Calculated properties

1. HgBa (space group Pm-3m, cubic), r2SCAN structure: r²SCAN+SOC ballistic-limit conductance per cross-sectional area, current crossing the (001) plane 0.418 ×10¹⁵ S/m², ballistic-limit conductance per cross-sectional area, current crossing the (110) plane 0.448 ×10¹⁵ S/m², ballistic-limit conductance per cross-sectional area, current crossing the (111) plane 0.479 ×10¹⁵ S/m²